An iron-on-zinc substitution in Te1 Zn1 (space group No. 181) (1 out of 12) was studied in DFT-PBEsol (remark: doubtful: the moment doesn't fit the electron count, so bands are partly filled on this k-mesh), where its total magnetic moment per cell equals 3.784 μB and its largest single-site spin moment (m_max) equals 3.110 μB. Within TM, Cd1 Hg2 S6 Zn3 (space group No. 156) is found to have a calculated largest energy gap near the Fermi level of 0.531 eV and a calculated energy separation between the highest filled and lowest empty states of 0.531 eV. Within DFT (LDA), C2 Hf3 N5 Ti4 (space group No. 160) is found to have a near-Fermi-level density of states (DOS, window half-width ≈ 0.4 eV) of 0.340 states/eV per atom. Within r2SCAN+rVV10, an arsenic-on-selenium substitution (site 2 of 5) in Mo2 Nb2 S3 Se5 (space group No. 156) (1 out of 15) is found to have a lattice parameter along the a axis of 3.344 angstrom, a lattice parameter c of 25.29 angstrom, a mean distance between the dopant and its 3 nearest neighbours of 2.553 angstrom and a relative change in mean atomic volume of -0.275 %.